amorphous InGaZnO_x (In/Ga/Zn molar ratio 1/3/2), Ga atom (bonded to 5 O; 2.43 Å from the defect) at an O vacancy (charge +2; the missing O was bonded to 1 In and 2 Ga; nearest metals In at 2.2 Å, Ga at 2.4 Å, Ga at 2.8 Å, Ga at 2.9 Å and Zn at 3.0 Å)
functional: LAK on r2SCAN geometries
remark: such values missed their lab check; a learned potential made the glass
⁷¹Ga quadrupolar coupling constant C_Q: 22.9 MHz

alpha-aluminum(III) oxide (space group R-3c, no. 167), substitutional osmium on the aluminum site, q = +3, S = 1, approximate C1 symmetry
functional: PBEsol on HSE06 geometries
summed spin population Σρ(Al): 0.06 electrons
summed spin population Σρ(O): 0.78 electrons
summed spin population Σρ(Os): 1.17 electrons

Cl at a subsurface interstitial site of the Al-terminated γ-phase TiAl(110) surface, indices of the four-atom cell, 1.5 Cl atoms/nm², most stable site up to 2.15 Å deep
functional: BEEF-vdW on rescaled rev-vdW-DF2 geometries
remark: the same calculation in rev-vdW-DF2 missed its lab check on pure metals; metastable, as a structure with a displaced host atom lies lower
solution energy E_sol of Cl relative to HCl(g) − ½ H2(g) (E_sol < 0 exothermic): 2.90 eV
ΔE vs. Cl(ads): 4.22 eV

hafnium zirconate (HfZrO4) (space group P2_1, no. 4), substitutional palladium on the hafnium site, alloy with an ordered atomic arrangement
functional: r2SCAN with HSE06 band edges
remark: less sure for a partly filled d or f shell; the host's gap may be too narrow
(+/0) donor level above the valence band: 0.88 eV
(+/0) donor level below the conduction band: 4.83 eV
(0/−) acceptor level above the valence band: 2.12 eV
(0/−) acceptor level below the conduction band: 3.59 eV
(−/2−) double acceptor level above the valence band: 2.89 eV
(−/2−) double acceptor level below the conduction band: 2.81 eV

hydroxyl-terminated β-Ga2O3(010), 5.8 terminal OH and 5.8 bridging OH per nm², reaction O-H* + Ti(NMe2)4 → O-Ti(NMe2)3* + HNMe2 (first ligand exchange), lateral cell area of 1.37 nm²
functional: r2SCAN+rVV10
remark: not checked against measurements
E_ads before reaction (negative = bound): -1.18 eV
net reaction energy including product desorption, from separated reactants to separated products: -1.39 eV
reaction energy at the most stable site found, from separated reactants to separated products: -1.62 eV
pre-desorption reaction energy, from separated reactants to adsorbed products: -1.88 eV
desorption energy E_des (gaseous product): 0.49 eV

germanium (Ge), phosphorus interstitial defect, charge -1, defect conc. 1E20 cm-3, w/o free-carrier scattering
functional: HSE06 (partly with r2SCAN force constants) + T-matrix and Boltzmann transport
remark: the same calculation in r2SCAN missed its lab check on dopants that give free carriers; rough, as its electronic state depends on the k-points; rough, as an atom is too loosely held to be harmonic
mode-averaged phonon-defect scattering rate at 0.5 THz with only the interatomic force constants (IFCs) perturbed: 0.045 ns⁻¹
mode-averaged phonon-defect scattering rate at 1 THz with only the interatomic force constants (IFCs) perturbed: 0.90 ns⁻¹
mode-averaged phonon-defect scattering rate at 1.5 THz with only the interatomic force constants (IFCs) perturbed: 19 ns⁻¹
mode-averaged phonon-defect scattering rate at 2 THz with only the interatomic force constants (IFCs) perturbed: 100 ns⁻¹
mode-averaged phonon-defect scattering rate at 3 THz with only the interatomic force constants (IFCs) perturbed: 70 ns⁻¹
mode-averaged phonon-defect scattering rate at 4 THz with only the interatomic force constants (IFCs) perturbed: 34 ns⁻¹

polar orthorhombic (Pca21) HfO2 with Er on 6.25% of the cation sites and compensating vacancies on 1.56% of the O sites, (001) film at +2% biaxial strain, one quasi-random Hf30Er2O63 cell, uniform polarization reversal through the tetragonal structure
functional: HSE06 on r2SCAN+rVV10 geometries
remark: not checked against measurements; the tetragonal structure is no minimum here, so the path may pass by others
switching barrier E_b: 51.5 meV per formula unit

YAG (yttrium aluminium garnet), chlorine interstitial defect
functional: DFT-r2SCAN
remark: the guest may have taken a host atom's site
net atomic charge of Cl from Bader analysis, defect charge state +2: -0.70 e
net atomic charge of Cl from Bader analysis, defect charge state +1: -0.84 e
net atomic charge of Cl from Bader analysis, defect charge state 0: -0.85 e

amorphous SiO2 slab bearing 4.1 OH per square nanometer of surface, gain peak (mostly the O-H stretch of OH bonded to Hf) in the infrared difference spectrum (after less before, reacting groups only, field normal to the surface, 20 cm-1 line width) of the step (O)2Hf(NEtMe)2* + H2O → (O)2Hf(NEtMe)(OH)* + HNEtMe (earlier: Hf(NEtMe)4 binds at O-H and loses NEtMe as HNEtMe, then the grafted group loses NEtMe as HNEtMe to another O-H), A_cell = 1.5 nm²
functional: r2SCAN+rVV10
remark: such values missed their lab check in r2SCAN+rVV10; one small patch, and a learned potential made the glass; the product may have lower forms
wave number (harmonic): 3909 cm-1

clean Pd(111) surface, S atom (bonded to H and C, and to 2 Pd of the surface) of intact adsorbed EtSH, 0.95 nm⁻² coverage
functional: RPBE ΔSCF on r2SCAN+rVV10 geometries
remark: not checked against measurements
core-level S 2p3/2 binding-energy shift (relative to S bonded to H and C in gaseous EtSH, after adding the adsorbate-free surface's work function): -0.43 eV

MgZnO2 in space group Pmc2₁ doped to 1.3×10²¹ cm⁻³ with Ge on the Zn sublattice (6.25% of sites), ordered alloy, neutral dopants (periodic supercell), pristine r2SCAN lattice, site symmetry C_s, spin-orbit coupling excluded
functional: LAK on r2SCAN geometries
remark: not checked against measurements; another form is close in energy, and other methods may prefer it
ΔE_VBM (doped minus undoped, host cores aligned): 0.003 eV
spectral weight P_Km(k) of the valence band edge state: 80 %
fraction of the valence band edge state on germanium: 0.0 %

reaction Ir(MeCp)(cod)* → Ir(cyclo[C(CH2)CHCHCHCH])(cod)* + H* on Ir(211) precovered with 7.7 NH per nm², 1.82 nm² cell, cod: 1,5-cyclooctadiene
functional: rev-vdW-DF2
remark: this method missed its lab check on clean surfaces' barriers; it binds differently on the clean surface
change in transition-state energy from the clean surface, with both energies relative to the gas: 4.33 eV